DFT results

one Rh atom on free-standing pristine monolayer h-BN, at 6% biaxial tension was studied in RPBE on r²SCAN+rVV10 geometries (remark: not checked against measurements), where its barrier to cross the sheet from its landing position equals 3.96 eV.
K on free-standing graphene with an N_4 divacancy (N substituting rim carbons) was studied in rev-vdW-DF2 on r²SCAN+rVV10 geometries (remark: not checked against measurements), where its barrier to cross the sheet from its landing position equals 4.03 eV.
Within HSE06+rVV10 on r²SCAN+rVV10 geometries, a single Au adatom on free-standing pristine graphene under 6% biaxial tensile strain (remark: not checked against measurements) is found to have a barrier to cross the sheet from its landing position of 7.65 eV.
one Re atom on free-standing monolayer 1H-WS2 with one S vacancy in the upper face was studied in rev-vdW-DF2 on r²SCAN+rVV10 geometries (remark: not checked against measurements; from below, a trap on the path costs more to leave), where its activation energy for passing through the sheet from above, starting from the landing site equals 4.22 eV and its E_b(bottom→top) through the sheet, referenced to the landing site equals 2.07 eV.
Within RPBE on r²SCAN+rVV10 geometries, one Fe atom on free-standing monolayer h-BN with a four-atom hole (one N and its three neighbours) (remark: not checked against measurements; leaving the opening costs more) is found to have a barrier to cross the sheet from its landing position of 0.07 eV.
one Hf atom on free-standing monolayer 1H-WS2 with two S vacancies, one in each face and as close as they can be was studied in rev-vdW-DF2 on r²SCAN+rVV10 geometries (remark: not checked against measurements), where its barrier to cross the sheet from its landing position equals 5.20 eV.
Within r²SCAN+rVV10, one Y atom on free-standing graphene with a 555-777 divacancy (remark: not checked against measurements; an electronic state is unsure) is found to have a barrier to cross the sheet from its landing position of 6.23 eV.
Within r²SCAN+rVV10, one Zr atom on free-standing graphene with a divacancy whose 4 rim atoms are replaced by O (remark: not checked against measurements; leaving the opening costs more) is found to have a barrier to cross the sheet from its landing position of 1.56 eV.